Calculated properties

Within rev-vdW-DF2, Al(acac)(CH3) adsorbed on Al-terminated θ-CuAl2(001) (acac: acetylacetonate) is found to have a change in work function due to adsorption of one adsorbate per 1.46 nm² of -0.34 eV and a maximum harmonic vibrational wavenumber of the adsorbate of 3058 cm-1.

adsorbed O3 on bare Ti(0001) (coverage 0.84 per nm², reacted: split into 3 × O (on Ti), 2 O-O bonds opened) was studied in r2SCAN+rVV10 (remark: the slab's magnetism is unchecked; the slab's magnetism is probably much exaggerated), where its work function change upon adsorption equals 0.13 eV and its absolute value of the Hirshfeld magnetic moment on the adsorbate equals 0.03 Bohr magnetons.